First-principles data

r2SCAN gives orthorhombic MgHfZn6 in Amm2 a states at Fermi level with spin-orbit coupling of 0.31 per eV per atom and a cohesive energy with spin-orbit coupling of 2.22 eV/atom.

r2SCAN+rVV10 shifted to the HSE06 gap gives orthorhombic CsK4Br5 in Immm an onset of direct absorption at 1 per μm of 5.58 eV, a calculated onset above band gap of 0.02 eV, an onset of direct absorption at 10 per μm of 6.39 eV, a direct absorption at 589 nm of 0.00 per μm and an efficiency of an ideal solar cell 0.5 μm thick by direct absorption of 0.0 %.